{"formula": "zinc-blende boron nitride", "case": "nitrogen-site carbon (C_N), charge 0, spin 1/2, about C3v symmetry, nucleus: N with 4 B at 1.56 to 1.59 Å, 2.5 Å from the atom with the most spin, mean of 3 alike", "xc": "PBEsol on HSE06 geometries", "isotropic ¹⁴N hyperfine coupling a [MHz]": 4.42, "axial ¹⁴N hyperfine coupling b (A∥ = a + 2b) [MHz]": 3.02, "quadrupole coupling eQVzz/h of ¹⁴N [MHz]": 0.27, "net spin on the atom (in its Voronoi cell) [electrons]": 0.049}